Simulation summary

The band of the bend of SiH bonded to three Si (8 modes per cell) on 2×1-reconstructed (100) face of silicon with each row consisting of identically oriented OH–Si–Si–H dimers (1.2 nm² cell) was studied in DFT-PBEsol (remark: not checked against measurements), where its infrared intensity (per cell, field normal to the surface) equals 2.7 km/mol.
The band of the symmetric C-H stretch of CH3 bonded to C (2 modes per cell) at the reacting site after the step O-H* + Hf(MeCp)2Me(OMe) → O-Hf(MeCp)2(OMe)* + CH4 on α-cristobalite SiO2(101) surface with 4.9 single silanol groups per nm² (1.6 nm² cell) was studied in rev-vdW-DF2 (remark: not checked against measurements; the product may have lower forms), where its infrared intensity (per cell, field normal to the surface) equals 3.1 km/mol.